Sb2AsS2 in C2/m, interstitial Ag / a hydrogen-like model (on r2SCAN+rVV10's band mass) (remark: a hydrogen-like estimate) / donor ionization energy 0.00 eV / min(E_T − E_V, E_C − E_T) for the deepest defect level 0.00 eV
trigonal Sn3Sr9O2 in P-3m1, point defect Li_{i} / a hydrogen-like model (on r2SCAN's band mass) (remark: a hydrogen-like estimate) / donor ionization energy 0.00 eV / min(E_T − E_V, E_C − E_T) for the deepest defect level 0.00 eV
rhombohedral In4HgAs4Se in R3m, point defect Mg_{i} / a hydrogen-like model (on r2SCAN+rVV10's band mass) (remark: a hydrogen-like estimate) / donor ionization energy 0.00 eV / min(E_T − E_V, E_C − E_T) for the deepest defect level 0.01 eV
tetragonal Cd2TeSe in P-4m2, point defect Bi_{Se} / r2SCAN+rVV10, against HSE06's band edges / donor ionization energy 1.10 eV / acceptor level position above E_v 0.94 eV / min(E_T − E_V, E_C − E_T) for the deepest defect level 0.41 eV / defect emission peak energy 0.69 eV / classical barrier for nonradiative carrier capture 0.48 eV
Ruddlesden-Popper Ba2ZrO4 in I4/mmm, interstitial Pd / r2SCAN, against HSE06's band edges / donor ionization energy 2.42 eV / min(E_T − E_V, E_C − E_T) for the deepest defect level 2.18 eV
tetragonal Al2AsP in P-4m2, point defect Br_{i} / r2SCAN, against HSE06's band edges / donor ionization energy 0.36 eV / min(E_T − E_V, E_C − E_T) for the deepest defect level 0.36 eV
Ga3AlP4 in I-42m, interstitial Cu / a hydrogen-like model (on r2SCAN's band mass) (remark: a hydrogen-like estimate) / donor ionization energy 0.04 eV / min(E_T − E_V, E_C − E_T) for the deepest defect level 0.04 eV
orthorhombic SnPOF7 in Pbca, point defect Ga_{Sn} / r2SCAN+rVV10, against HSE06's band edges / donor ionization energy 6.30 eV / defect emission peak energy 1.62 eV / classical barrier for nonradiative carrier capture 0.24 eV